Computed values

Q: What does Boltzmann transport with scattering in proportion to the density of states (r²SCAN's bands fitted to HSE06's, without spin-orbit coupling) give for cubic BiRhTe (P2$_{1}$3) (temperature: 600, bands: hse06)?
A: The thermoelectric power of the undoped compound at 600 K, with relaxation time inversely proportional to the density of states is 213 μV/K.

Q: What does Boltzmann transport with scattering in proportion to the density of states (r²SCAN's bands fitted to HSE06's, with spin-orbit coupling) give for orthorhombic In$_{4}$Te$_{2}$S (Pnnm) (temperature: 600, bands: hse06)?
A: The thermoelectric power of the undoped compound at 600 K, with relaxation time inversely proportional to the density of states is -339 μV/K.

Q: What does Boltzmann transport with scattering in proportion to the density of states (r²SCAN's bands fitted to HSE06's, with spin-orbit coupling) give for RuPo2 (Pa-3) (temperature: 600, bands: hse06)?
A: The thermoelectric power of the undoped compound at 600 K, with relaxation time inversely proportional to the density of states is -346 μV/K.

Q: What does Boltzmann transport with scattering in proportion to the density of states (r²SCAN's bands fitted to HSE06's, with spin-orbit coupling) give for BiSb3Te6 (R-3m) (temperature: 600, bands: hse06)?
A: The thermoelectric power of the undoped compound at 600 K, with relaxation time inversely proportional to the density of states is -105 μV/K.

Task: estimate the Boltzmann transport with scattering in proportion to the density of states (r²SCAN's bands fitted to HSE06's, with spin-orbit coupling) result for monoclinic HfTeS (P2/m) (temperature: 600, bands: hse06).
Answer: thermoelectric power of the undoped compound at 600 K, with relaxation time inversely proportional to the density of states 159 μV/K